DFT results

When the initial uptake of MoO2Cl2 after the inhibitor aniline (100 Pa; a full layer wherever it stays) on bare Mo(110) versus 4H-SiC(0001), with one H on each top Si atom (precursor at 10 Pa) is calculated with transition-state theory on rev-vdW-DF2//r²SCAN+rVV10 (no better than guessing on published processes) (remark: this method missed its lab check on sticking probabilities; first steps on ideal surfaces, not a film's selectivity; the limits are for a further step that takes 1 s or no time; this approach missed its lab check on selectivity; uptake on Mo(110) may be too high), the lower limit of log10 of the uptake rate on Mo(110) over that on H-terminated SiC (250 °C) is 1.7, the lower limit of log10 of the uptake rate on Mo(110) over that on H-terminated SiC (400 °C) is 1.1, the lower limit of log10 of the uptake rate on Mo(110) over that on H-terminated SiC (550 °C) is 0.8, the upper limit of log10 of the uptake rate on Mo(110) over that on H-terminated SiC (250 °C) is 11.7, the upper limit of log10 of the uptake rate on Mo(110) over that on H-terminated SiC (400 °C) is 10.8 and the upper limit of log10 of the uptake rate on Mo(110) over that on H-terminated SiC (550 °C) is 11.1.